Computed values

formula  symmetry  system  functional  remark  substitution energy [eV]
rhombohedral CuHfNS  R-3m  As-on-S substitution, on 1 of 8 sublattice sites  optPBE-vdW  -  1.84
Co2Si  Pnma  Cu substituting for Si, 1 in 8  hybrid DFT (HSE06)  doubtful: it includes the strain energy of another functional's geometry  0.84
orthorhombic Ca₂Ni₃ZnSi₄  C222  Fe-on-Ni substitution (4-fold site), on 1 of 9 sublattice sites  MACE-MPA-0 (machine-learned potential)  -  0.66
2H-MoTe₂  P6₃/mmc  Lu-on-Mo substitution, on 1 of 8 sublattice sites  r2SCAN+rVV10  -  -0.33